ordered Mg0.75Hg0.25S in P-43m, cubic, -0.75% [001] uniaxial strain / DD-r²SCANH / theoretical bandgap energy: 3.54 eV
LaNi in R-3m / DFT (PBEsol) / theoretical bandgap energy: 0.00 eV [measured: LaNi (Cmcm): band gap = 0 eV (a metal, no gap)]